MS-PBEl run on Ti2Ni3PdSi2Ge2 (space group C2) finished: density of states within about 0.4 eV of the Fermi level = 0.659 states/eV per atom
r2SCAN+D3(BJ) run on Ti2Sn (space group Cmcm), (001) surface, 11.1 Å film finished: surface energy = 2.0 J/m²
PET-MAD-S 1.6 (machine-learned potential) run on Sn2Ge3Te5 (space group No. 8) finished: volume = 30 Å³ per atom
DFT-HSE06 run on Cd2GeAs4 (space group No. 62), hafnium atom occupying a cadmium lattice site (HfCd), 1-in-8 replacement finished: computed widest gap near the Fermi level = 0.277 eV, computed gap between filled and empty levels = 0.000 eV
DFT-r2SCAN run on A-site-ordered perovskite LaRu4Cu3O12, phosphorus atom occupying an oxygen lattice site (PO), 1-in-24 replacement finished: density of states within about 0.4 eV of the Fermi level = 0.679 states/eV per atom
DFT-PBEsol run on Ba2Pd6GaAl (space group No. 148), (11-20) face, 6.6-Å-thick slab finished: mean distance to the nearest neighbour = 2.550 Å, distance between the film's outermost nuclei = 6.074 Å, shortest distance between two atoms = 2.410 Å
DFT-PBEsol run on MgAl2GeN4 (space group No. 121) finished: lowest optical phonon at the zone centre (negative if imaginary) = 279.4 cm⁻¹
PBE0 run on YAgW2O8 (space group No. 12), neutral tungsten vacancy defect (VW) (6-fold site), periodic cell with 24 atoms finished: computed widest gap near the Fermi level = 2.411 eV, computed gap between filled and empty levels = 2.411 eV, net spin moment of the cell = 2 μB, largest spin moment on one atom = 0.557 μB